Simulation summary

Crystal; Symmetry; System; Theory; Remark; Result
Ga2PBi; R3m, rhombohedral; -1% uniaxial strain along [0001]; SevenNet-l3i5 (machine-learned potential); -; "energy relative to the unstrained cell 0.519 meV/atom; uniaxial stress, positive in tension -0.634 GPa"
B1 MgO; -; +2.4% biaxial strain in the (001) plane, other dimensions held; PET-OMAD-S+D3(BJ) (machine-learned potential); -; "energy relative to the unstrained cell 12.70 meV/atom; mean in-plane stress, positive in tension 8.649 GPa"
2H-WSSe; -; +2% biaxial strain in the (0001) plane; rev-vdW-DF2; -; "energy relative to the unstrained cell 11.56 meV/atom; mean in-plane stress, positive in tension 4.778 GPa"
Si2CGe; Cm, monoclinic; +2.4% biaxial strain in the (010) plane, other dimensions held; GGA-PBEsol; doubtful; energy relative to the unstrained cell 15.10 meV/atom
rock salt LiCl; -; -0.8% uniaxial strain along [001]; GGA-PBE; -; "energy relative to the unstrained cell 0.141 meV/atom; uniaxial stress, positive in tension -0.336 GPa"
ZrTiO4; I-4m2; +1.2% uniaxial strain along [110]; DFT-LDA; -; "energy relative to the unstrained cell 0.722 meV/atom; uniaxial stress, positive in tension 1.631 GPa"
Pb2HfTiO6; Pmm2; -1% biaxial strain in the (001) plane; GGA-PBEsol; -; "energy relative to the unstrained cell 1.708 meV/atom; mean in-plane stress, positive in tension -1.953 GPa"
MoSe2; -; sheet, +1% uniaxial strain in its plane, at right angles to a shortest lattice vector; Stillinger-Weber (force field); -; "energy relative to the unstrained cell 1.010 meV/atom; uniaxial stress, positive in tension 1.021 N/m"